Crystal, Symmetry, Case, Theory, Density of states within about 0.4 eV of the Fermi energy [states/eV per atom]
Sc6Zn5Si, #65, "neutral Sc on the Zn site (site 2 of 3), 36-atom supercell", HISS, 0.497
Sc3P2Bi, #194, -, r²SCAN, 0.359